Computed values

formula & space group & functional & formation energy from the elements [eV/atom] \\
\hline
orthorhombic Cs$_{2}$OsP$_{2}$ & Ibam & r²SCAN+rVV10 & -0.44 \\
trigonal TlBiCdF$_{6}$ & P$\bar{3}$1c & r2SCAN meta-GGA & -2.33 \\
monoclinic K$_{5}$NaCe$_{2}$(SO$_{4}$)$_{6}$ & C2/m & r²SCAN+U & -2.29 \\
orthorhombic HgCd$_{3}$As$_{2}$Br$_{2}$ & Pmma & r²SCAN+rVV10 & -0.45 \\
tetragonal Nb$_{3}$B$_{2}$ & P4/mbm & r2SCAN meta-GGA & -0.71 \\
Ba2CuReO6 & R-3m & r2SCAN meta-GGA & -2.25 \\
orthorhombic MnFe$_{4}$ & Fmmm & r2SCAN meta-GGA & 0.09 \\
Y2Ni3Al5 & Cmc21 & r2SCAN meta-GGA & -0.58 \\